Simulation summary

* Mg5ZnS6 (C2/m): GGA-PBEsol lowest ω_opt(Γ) (< 0 if imaginary) 81.71 cm⁻¹, average high-frequency dielectric constant 6.053, isotropically averaged refractive index n(λ → ∞) 2.460
* ordered Ge0.125Si0.875 (Amm2, no. 38), at 4.5 GPa: GFN1-xTB (tight binding) lowest ω_opt(Γ) (< 0 if imaginary) 68.01 cm⁻¹
* trigonal Te (P3_121, no. 152): PBEsol+D3(BJ) lowest ω_opt(Γ) (< 0 if imaginary) 80.06 cm⁻¹
* CuAu-I-type GaSb0.5As0.5, +0.75% biaxial strain in the (100) plane: r²SCAN lowest ω_opt(Γ) (< 0 if imaginary) 68.08 cm⁻¹
* Sc2InN3 (I4/mmm, no. 139): GGA-PBEsol lowest ω_opt(Γ) (< 0 if imaginary) 133.2 cm⁻¹
* Ti2Pt2SiGe (P-4m2, no. 115), -1.2% uniaxial strain along [100]: r²SCAN lowest ω_opt(Γ) (< 0 if imaginary) 114.4 cm⁻¹
* Cd2PI (P3m1, no. 156), +3% uniaxial strain along [11-20]: LDA lowest ω_opt(Γ) (< 0 if imaginary) 30.60 cm⁻¹
* K2TaBiO6 (Amm2, no. 38): SevenNet-l3i5 (machine-learned potential) lowest ω_opt(Γ) (< 0 if imaginary) 76.84 cm⁻¹
* Al2NP (Pmn21): PBE+D3(BJ) lowest ω_opt(Γ) (< 0 if imaginary) 93.93 cm⁻¹
* TiTaMoCo9 (P4mm, no. 99): EAM (force field) lowest ω_opt(Γ) (< 0 if imaginary) 88.66 cm⁻¹
* PbSiGe2 (P-4m2, no. 115): PET-OMat-S (machine-learned potential) lowest ω_opt(Γ) (< 0 if imaginary) 51.23 cm⁻¹
* B2 CoGa, +1.6% uniaxial strain along [111], other dimensions held: PET-MAD-S 1.6 (machine-learned potential) lowest ω_opt(Γ) (< 0 if imaginary) 222.2 cm⁻¹
* ZrWN2 (Pmm2, no. 25): PET-OMat-S (machine-learned potential) lowest ω_opt(Γ) (< 0 if imaginary) 187.8 cm⁻¹
* Ta3WSi8 (C2): PET-OMat-S (machine-learned potential) (remark: doubtful) lowest ω_opt(Γ) (< 0 if imaginary) 51.66 cm⁻¹
* Sr2ZrRuO6 (Pmm2, no. 25): MACE-MPA-0 (machine-learned potential) lowest ω_opt(Γ) (< 0 if imaginary) -79.23 cm⁻¹
* ZrVMn (Imma, no. 74): SevenNet-0 (machine-learned potential) lowest ω_opt(Γ) (< 0 if imaginary) 88.01 cm⁻¹
* CoPtFe2 (Pmmm, no. 47): SevenNet-0 (machine-learned potential) lowest ω_opt(Γ) (< 0 if imaginary) 98.02 cm⁻¹
* Ga3AlN3P (P3m1, no. 156): PET-OMAD-S (machine-learned potential) lowest ω_opt(Γ) (< 0 if imaginary) 81.64 cm⁻¹
* MoS2, sheet, +3% biaxial strain in its plane: GGA-PBE lowest ω_opt(Γ) (< 0 if imaginary) 266.4 cm⁻¹
* ZrGeO4 (I-4m2, no. 119): rigid-ion Morse (force field) (remark: doubtful: it relaxed to a cell whose proportions differ from the given one's by over 8%) lowest ω_opt(Γ) (< 0 if imaginary) 162.8 cm⁻¹
* ordered RuGe0.25Si0.75 (R3, no. 146), +2% biaxial strain in the (0001) plane: GGA-PBEsol lowest ω_opt(Γ) (< 0 if imaginary) 142.8 cm⁻¹
* K4PtNiH4 (P4/mmm, no. 123), -1% uniaxial strain along [110]: GGA-PBEsol lowest ω_opt(Γ) (< 0 if imaginary) 33.53 cm⁻¹
* ordered AlSb0.8As0.2 (I-4, no. 82): r²SCAN lowest ω_opt(Γ) (< 0 if imaginary) 88.05 cm⁻¹, average high-frequency dielectric constant 9.925, isotropically averaged refractive index n(λ → ∞) 3.151
* CdZnSnO4 (Pmma, no. 51): MACE-MPA-0+D3(BJ) (machine-learned potential) lowest ω_opt(Γ) (< 0 if imaginary) 46.55 cm⁻¹
* CdCl2 (P-3m1, no. 164): r2SCAN+D3(BJ) lowest ω_opt(Γ) (< 0 if imaginary) 137.1 cm⁻¹, average high-frequency dielectric constant 3.269, isotropically averaged refractive index n(λ → ∞) 1.808, double refraction (ne − no) -0.153 [measured: CdCl2 (R-3m): refractive index 1.85 (at 589 nm, middle principal value)]
* Sc2GaN3 (P-3m1, no. 164), +1% biaxial strain in the (0001) plane: GGA-PBE lowest ω_opt(Γ) (< 0 if imaginary) 102.0 cm⁻¹, average high-frequency dielectric constant 9.757, isotropically averaged refractive index n(λ → ∞) 3.124
* ordered Ge0.25Si0.75 (C2, no. 5), -4.5% biaxial strain in the (001) plane: Tersoff (force field) lowest ω_opt(Γ) (< 0 if imaginary) 145.8 cm⁻¹
* BaPbPBr (Pmm2, no. 25): GGA-PBEsol lowest ω_opt(Γ) (< 0 if imaginary) -34.97 cm⁻¹
* MgZn3O4 (Pmm2), -2% biaxial strain in the (001) plane: GGA-PBEsol lowest ω_opt(Γ) (< 0 if imaginary) 82.14 cm⁻¹
* orthorhombic IrSi: r²SCAN lowest ω_opt(Γ) (< 0 if imaginary) 86.64 cm⁻¹
* ScGaAlN3 (P3m1): GGA-PBEsol lowest ω_opt(Γ) (< 0 if imaginary) 96.51 cm⁻¹
* AlW7 (Cmmm): GGA-PBEsol lowest ω_opt(Γ) (< 0 if imaginary) -59.28 cm⁻¹